Computed values

InGaZnO$_4$ in the amorphous phase, O atom (bonded to 3 In at 2.09 to 2.18 Å), pristine structure from quench run 8 by r2SCAN meta-GGA (remark: such values missed their lab check; a learned potential made the glass) => quadrupole coupling C_Q of ¹⁷O 5.08 MHz, field-gradient asymmetry η 0.20